bare monoclinic ZrO2(-111), N atom (bonded to 2 C and Hf; one of 2 alike) of intact adsorbed Hf(NEtMe)4, coverage 0.75 per nm² | HSE06 ΔSCF on r²SCAN+rVV10 geometries (remark: its lab check passed, but had no case like this) | N 1s binding energy (referenced to the vacuum level of the adsorbate-free surface, calibrated to one measured line): 402.11 eV
aluminium nitride (AlN) in P6$_3$mc, #186, Ga_Al at an (a+c)-type threading mixed dislocation, Burgers vector 1/3⟨11-23⟩, line along [0001], glide plane (1-100), lowest core structure found, one defect per 10.0 Å of line | r²SCAN (remark: this method missed its lab check in Si; may not be converged with the cell's size) | defect–dislocation binding energy for q = 0, positive for attraction: 0.30 eV
amorphous oxide with a metal composition of In:Ga:Zn = 2:2:1, O atom (bonded to 1 In, 1 Ga and 1 Zn at 1.89 to 2.12 Å) (the lower in coupling of 2 such), defect-free, quenched sample 6 | r²SCAN with semicore states (remark: such values missed their lab check; a learned potential made the glass) | ¹⁷O quadrupole coupling constant (C_Q): 5.57 MHz
alpha-quartz silicon(IV) oxide in P3$_2$21, #154, $\mathrm{F_{i}}$–$\mathrm{F_{i}}$, charge -1, spin 1/2, about C1 symmetry, nucleus: O with 2 Si at 1.66 to 1.85 Å, with the most spin | PBEsol on HSE06 geometries (remark: this charge is never the stable one; HSE06, which gave the structure, may spread the hole too far) | isotropic hyperfine interaction with the oxygen-17 nucleus: -30.1 MHz | electron–nuclear dipolar coupling constant T for ¹⁷O (A∥ = A$_{iso}$ + 2T): -69.8 MHz | spin density integrated over the atom's Voronoi cell: 0.449 electrons
the reaction Ru(dmpd)* → Ru(CH3C(CH)CHC(CH2)CH3)* + H* on Ru(0001), dmpd: 2,4-dimethylpentadienyl | harmonic transition-state theory on r²SCAN+rVV10//rev-vdW-DF2 (remark: the same calculation in rev-vdW-DF2 missed its lab check on barriers) | log10 of the forward rate coefficient in s⁻¹ at 200 °C: 10.0 | log10 of the forward rate coefficient in s⁻¹ at 300 °C: 10.6 | log10 of the forward rate coefficient in s⁻¹ at 400 °C: 11.0 | common logarithm of the rate constant of the back reaction in s⁻¹ per site, at 300 °C and unit coverages: 6.5
GaSb in F-43m, Fe on Ga's site at the intrinsic stacking fault on (111), charge 0 | r²SCAN (remark: not checked against measurements) | segregation energy at the site closest to the fault plane (negative = bound): -0.042 eV | Δγ per 1% of sites (dilute random solution estimate): -0.9 mJ/m²
gaseous TaBr5, name: tantalum pentabromide | ωB97X-D3(BJ) | minimum center–ligand bond length r(Ta–Br): 2.414 Å | longest centre–ligand distance r$_{max}$(Ta–Br): 2.459 Å | smallest ∠(Br–Ta–Br): 90 ° | widest Br–Ta–Br angle: 180 °
[Fe(H$_2$O)$_6$]^3+ + C$_2$H$_3$N$_3$ <=> [Fe(C$_2$H$_3$N$_3$)(H$_2$O)$_5$]^3+ + H$_2$O (aqueous), ligand, in any protonation state: 1,2,3-triazole | PBE0-D3(BJ)/SMD//B3LYP-D4 with no outer waters (remark: the same calculation in ωB97M-V/SMD missed its lab check; the method's mean absolute error on like measurements is 8.8 log units) | lg K for complex formation at 25 °C: 2.1
gas-phase dissociation InBr3(NCMe) → InBr3 + MeCN, NCMe: acetonitrile | ωB97M-V//ωB97X-D3(BJ) (remark: not checked against measurements) | bond dissociation energy at 0 K: 0.86 eV
Hf$_{0.5}$Zr$_{0.5}$O$_2$, polar orthorhombic phase (Pca21), (111) film at -2% biaxial strain, one quasi-random Hf16Zr16O64 cell, uniform polarization reversal with oxygen crossing the cation planes, through Pbcm | r²SCAN+rVV10 (remark: not checked against measurements) | energy barrier for polarization reversal: 132.1 meV per formula unit | P$_s$ along c (ΔP/2): 65.3 μC/cm² | OOP spontaneous polarization: 39.0 μC/cm²
calcium monosilicide (CaSi) in Cmcm, #63, randomly located calcium vacancy defects (V_Ca), 6.2 per 100 lattice sites, or 12% of the Ca sites | r²SCAN on PBEsol geometries | estimated relative weight of Ca states in the Fermi-level PDOS: 55 % | estimated relative weight of Si states in the Fermi-level PDOS: 45 %
gaseous RuCpCl⁺, doublet, cation of: chloro(cyclopentadienyl)ruthenium | ωB97X-D3(BJ) | zero point energy (ZPE): 2.369 eV